Task: estimate the PET-MAD scaled to r2SCAN+rVV10, in a cluster expansion on structures that the potential relaxed and DFT didn't result for chalcopyrite CdSnAs₂ [No. 122].
Answer: share of antisites at 1000 K by a learned potential's cluster expansion, scaled to DFT 0.1 %, temperature of full disorder by a learned potential's cluster expansion, scaled to DFT 1529 K, ordering energy by a learned potential's cluster expansion, scaled to DFT 77 meV per atom and disordering temperature 1506 K